Computed values

Formula, Space group, Case, Method, Lowest optical-branch frequency at the BZ center (negative for an imaginary mode) [1/cm]
Sc4Au3In, No. 166, 3 GPa, DFT (r2SCAN), 24.48